Computed values

DFT (r2SCAN) gives ordered HgW0.5Mo0.5O4 [#7] a modulus of elasticity in shear of 30 GPa and an elastic modulus (E) of 71 GPa.

hybrid DFT (HSE06) gives La2 O5 Si1 [#14] a formation enthalpy of -3.46 eV atom⁻¹.

r2SCAN+U gives Al1 Cs3 Cu2 Mo4 O16 [#122] a bulk modulus B of 24 GPa.

DFT (r2SCAN) predicts that a (0001)-oriented surface of Au1 Hf3 N2 [#194] has a surface energy of 1.93 J/m².

DFT (r2SCAN) predicts that the (11-20) surface of AlMo(PO4)3 [R-3] has an ionization energy of 8.53 eV.

DD-RSH-CAM with spin-orbit coupling gives Al1 La1 S6 Si2 [#146] a calculated DD-RSH-CAM direct–fundamental gap difference Eg,dir − Eg of 0.00 eV.

r2SCAN+U gives Mg2Ni2Ta2O9 [P3c1] a bulk modulus B of 177 GPa.

band alignment in G0W0 (on r2SCAN's bands) gives a (01-12)-oriented surface of Ba2 O6 Sr1 Te1 [#148] (remark: from the mean of two faces 0.7 eV apart; about 1.3 eV less on a face of like energy) a G₀W₀ ionization energy (IE) of the lowest-energy facet of 6.26 eV and a G0W0 electron affinity of the most stable surface of 0.06 eV.